When BaAl2SnO6 (#155) (at a pressure of 4.5 GPa) is calculated with DFT (PBEsol) (remark: doubtful: the gap is so narrow that the bands may be inverted), the hole mass (harmonic mean over directions) is 0.977 m_e.

When CdZnS2 (Ima2) (-3% biaxial strain in the (100) plane) is calculated with DFT (PBE), the hole mass (harmonic mean over directions) is 0.380 m_e, the energy relative to the unstrained cell is 14.24 meV/atom and the mean in-plane stress, positive in tension is -3.132 GPa.